{"formula": "CsRbSnBrCl3I2", "sg": "C2", "xc": "GGA-PBEsol", "remark": "doubtful: the cell and its end members may not have kept one structure", "mixing energy relative to Cs2SnBrCl3I2 and Rb2SnBrCl3I2 in the Fmm2 structure [meV per atom]": -2.508}